First-principles data

## CrFeNiCu (P4mm, no. 99)
MACE-MPA-0 (machine-learned potential) results
volume: 12 A^3/atom

## RbLi2FeO3 (Cmcm, no. 63)
r2SCAN results
net magnetization: 0.0 μB per atom